Calculated properties

According to hybrid DFT (HSE06), the neutral cesium self-interstitial in CsMnO6At (space group P312) (supercell size: 27 atoms) (remark: doubtful) has a computed largest eigenvalue gap in the neighborhood of the Fermi level of 1.193 eV.
According to DFT (PBEsol), Zn2SnGeN4 (space group Pmn21) has a computed largest eigenvalue gap in the neighborhood of the Fermi level of 0.635 eV and a computed electronic gap between occupied and empty levels of 0.635 eV.
At the hybrid DFT (HSE06) level, a bismuth-on-antimony substitution in GaAl2P2Sb (space group Imm2) (1/5 substitution) shows a computed largest eigenvalue gap in the neighborhood of the Fermi level of 1.354 eV and a computed electronic gap between occupied and empty levels of 1.354 eV.
According to hybrid DFT (HSE06), a lead-on-thallium substitution in Cs2TlVSe4 (space group I-42m) (1/4 substitution) (remark: doubtful) has a computed largest eigenvalue gap in the neighborhood of the Fermi level of 1.020 eV.
According to r2SCAN+rVV10, TlPb5Sn2S4Se4 (space group P-1) (far pair) has a computed largest eigenvalue gap in the neighborhood of the Fermi level of 0.220 eV and a computed electronic gap between occupied and empty levels of 0.000 eV.
At the DFT (LDA) level, neutral antisite scandium on the tin sublattice (site 2 of 2) in ScAgSn2Se4 (space group P2/m) (supercell size: 32 atoms) shows a computed largest eigenvalue gap in the neighborhood of the Fermi level of 0.467 eV and a computed electronic gap between occupied and empty levels of 0.000 eV.
According to HISS, Pb8STe7 (space group P-1) has a computed largest eigenvalue gap in the neighborhood of the Fermi level of 1.142 eV and a computed electronic gap between occupied and empty levels of 1.142 eV.
At the r2SCAN+D3(BJ)-ATM level, an oxygen-on-fluorine substitution in Rb2OsF2Br4 (space group C2/m) (1/8 substitution) (remark: doubtful) shows a computed largest eigenvalue gap in the neighborhood of the Fermi level of 0.538 eV.
According to HSEsol, CdIn4As4Se (space group R3m) has a computed largest eigenvalue gap in the neighborhood of the Fermi level of 0.289 eV and a computed electronic gap between occupied and empty levels of 0.289 eV.
According to HSEsol, a niobium-on-vanadium substitution in VP2O7 (space group P21) (1/4 substitution) (remark: doubtful) has a computed largest eigenvalue gap in the neighborhood of the Fermi level of 1.512 eV.
According to hybrid DFT (HSE06), WCl4 (space group C2/m) (remark: doubtful) has a computed largest eigenvalue gap in the neighborhood of the Fermi level of 1.131 eV.
At the HSE06+D3(BJ) level, PH4I (space group P4/nmm) shows a computed largest eigenvalue gap in the neighborhood of the Fermi level of 4.829 eV and a computed electronic gap between occupied and empty levels of 4.829 eV.